Simulation summary

Compound & Symmetry & Case & Method & Remark & Work function [eV] & measured \\
\hline
HfN & P63/mmc & (10-10) surface, 5.5 Å film & r²SCAN & doubtful & 4.03 & HfN (Fm-3m): work function 3.7 eV \\
MgAg$_2$ (001) surface & Immm & 17.7 Å thin film & LDA & - & 4.52 & - \\
TiHf$_2$NbC$_4$ (010) surface & C2/m & 6.4 Å thin film & r²SCAN & - & 3.37 & - \\
HfSnS$_2$Se$_2$ & Pm & two-dimensional structure, 1 monolayer & rev-vdW-DF2 & doubtful & 5.98 & - \\
LiGe (001) surface & I4$_1$/amd & 5.7 Å thin film & GGA-PBE & - & 3.28 & - \\
HfZr2N3 & C2/m & (010) surface, 14.4 Å film & GGA-PBEsol & - & 3.18 & - \\
body-centered cubic molybdenum (111) surface & - & 6.3 Å thin film & GGA-PBEsol & - & 4.01 & work function 4.36 eV (bcc, single crystal, (111) face) \\
hcp copper (10$\bar{1}$1) surface & - & 9.8 Å thin film & GGA-PBE & - & 4.59 & Cu (Fm-3m): work function 4.4 eV (clean surface) \\